| formula | system | method | remark | C_Q(¹⁷O) [MHz] |
|---|---|---|---|---|
| amorphous phase of InGaZnO4 (3 K/ps quench) | O atom (bonded to 1 In and 2 Ga; 3.73 Å from the defect) at interstitial H (charge +1; as a hydroxyl; nearest metals Zn at 2.4 Å, Zn at 2.5 Å, In at 2.6 Å, In at 2.8 Å and Ga at 3.3 Å) | LAK on r²SCAN geometries | such values missed their lab check; a learned potential made the glass | 5.67 |
| non-crystalline In-Zn oxide of metal composition In:Zn = 1:1 | O atom (bonded to 4 In; 2.98 Å from the defect) at an O vacancy (charge 0; the missing O was bonded to 2 In and 1 Zn; nearest metals In at 1.7 Å, Zn at 1.7 Å, In at 1.8 Å, Zn at 3.4 Å and Zn at 3.5 Å) | LAK on r²SCAN geometries | such values missed their lab check; a learned potential made the glass | -0.54 |